Al5Fe4Ir (space group P4/mmm, #123) was studied in MACE-MPA-0 (machine-learned potential), where its mean atomic volume equals 12.1 Å³/atom.
A silver dopant on a manganese site (Ag(Mn)) in BiMnO5V (space group P1, #1) (1-in-4 replacement) was studied in PBEsol, where its substitution energy E_sub equals 2.03 eV.
Ca2Ga2SrZn2(11-20) surface (space group R-3m, #166) (6.7 Å slab) was studied in PBEsol, where its density of electronic states g(E) within roughly 0.2 eV on either side of the Fermi level equals 0.874 states/eV per atom.
Ag2HgSe3SiTe(010) surface (space group Cm, #8) (8.3 Å slab) was studied in r2SCAN, where its valence band maximum below the vacuum level equals 5.88 eV.